| crystal | symmetry | system | theory | result |
|---|---|---|---|---|
| NaWN2 | P63/mmc | - | r2SCAN, from the optical spectrum | free-carrier plasma frequency ω_p 3.70 eV |
| RuIr3BeSi2 | Pnma | - | DFT-r2SCAN | shear elastic modulus 129 GPa; Young's modulus 336 GPa |
| Au3Hg | P-3m1 | - | r2SCAN, from the Fermi surface | average unscreened plasma frequency 7.74 eV |
| Mg2AgB3 | P-3m1 | - | anisotropic Eliashberg theory in r2SCAN | superconducting transition temperature from anisotropic Eliashberg theory with the r2SCAN functional 39.8 K |
| LiThAgAs2 | P3m1 | - | HSEsol | magnetic moment per atom 0.0 μB/atom |
| LiMo2N3 | P6_3/mmc | - | DFT-r2SCAN | E_f -0.8 eV atom⁻¹ |
| Zr3Nb2WC6 | C2/m | - | DFT-r2SCAN | density 8.34 g/cm^3; crystal binding energy relative to isolated atoms 7.68 eV atom⁻¹; density of states at the Fermi level 0.30 per eV per atom |
| W4Al3B4 | Immm | gap: HSE06 | Meep, on PBEsol | best focus (BF) difference between two pitches on the photomask 5.0 nm; contrast for dense lines and spaces on the mask 94.2 % |
| YScTe2Se2 | P2_1/c | - | DFT-r2SCAN | signed distance to the hull of all other phases (positive above) 79 meV atom⁻¹ |
| Cs4VSe4 | P4_2/nmc | - | DFT-r2SCAN | E_f -1.3 eV atom⁻¹ |
| Zr9S | Fddd | - | DFT-r2SCAN | density 6.39 g/cm^3; signed distance to the hull of all other phases (positive above) 93 meV atom⁻¹; crystal binding energy relative to isolated atoms 5.70 eV atom⁻¹; density of states at the Fermi level 1.09 per eV per atom |
| InSn3Sb | Imm2 | - | r2SCAN+rVV10 | E_f -0.1 eV atom⁻¹ |
| Al2S3 | Cmc21 | temperature: 300 | Boltzmann equation in PET-MAD, on a structure that the potential relaxed and DFT didn't | average phonon thermal conductivity at 300 K from Boltzmann transport with an ML potential 11.56 W/(m·K); MLIP-BTE lattice thermal conductivity κ_L in the best-conducting direction at 300 K 14.15 W/(m·K); lowest principal lattice thermal conductivity (LTC) at 300 K from a phonon BTE calculation with a machine learning potential (MLP) 9.31 W/(m·K); highest-to-lowest directional ratio of lattice thermal conductivity κ_l at 300 K obtained by solving the BTE with a machine learning potential (MLP) 1.52; average lattice thermal conductivity without isotope scattering at 300 K from the Boltzmann transport equation with a machine-learned interatomic potential 11.66 W/(m·K); average phonon linewidth as a percentage of frequency at 300 K from a BTE calculation with a machine learning potential (MLP) 0.85 % |
| BaAu2SnS4 | I222 | - | strained cells' levels (r2SCAN, without spin-orbit coupling) | hole deformation potential Ξ_h 3.4 eV |
| Li2InGa2Ge2P | P3m1 | - | vdW-DF3-opt2 | cell volume per atom 20 Å³/atom |
| NaBi2 | Cmcm | NM calculation | r2SCAN+rVV10 | density 8.33 g/cm^3; crystal binding energy relative to isolated atoms 2.25 eV atom⁻¹; density of states at the Fermi level 0.48 per eV per atom |